P21/c Hf0.5Zr0.5O2 co-doped with 6.25% Y on the cation sublattice and 3.12% Cl on the anion sublattice, 0 GPa, Hf15Zr15Y2O62Cl2 quasirandom supercell, single configuration by r2SCAN (remark: not checked against measurements) => mean electronic dielectric constant 4.73
tetragonal (P42/nmc) Hf0.5Zr0.5O2 with Ga on 3.12% of the cation sites, Sc on 3.12% of the cation sites and compensating vacancies on 1.56% of the O sites, stress-free, one quasi-random Hf15Zr15GaScO63 cell by HSE06 (remark: not checked against measurements; the tetragonal cell is distorted, and is tetragonal only on average) => mean electronic dielectric constant 4.52